- monoclinic Sr6SbAs2Br3 in C2/m: r2SCAN (remark: doubtful) electron effective mass 0.29 m0
- rhombohedral Sr4TeSe3 in R-3m: r²SCAN+D4 electron effective mass 0.38 m0
- rhombohedral PbHg4S4Se in R3m: EV93 electron effective mass 0.10 m0
- TeAsBr in P3m1: HSE06+D3(BJ) electron effective mass 0.25 m0